Crystal	Space group	Method	Energy of formation [eV/atom]
orthorhombic SrCu₂O₃	Pmmm, #47	DFT-r2SCAN	-1.5
orthorhombic Pt₃Ga₂Al₃Si	Imm2, #44	DFT-r2SCAN	-0.8
NaCl-type SnAs	-	r2SCAN+rVV10	-0.1
rhombohedral Y₂B₃H	R3̄m, #166	DFT-r2SCAN	-0.6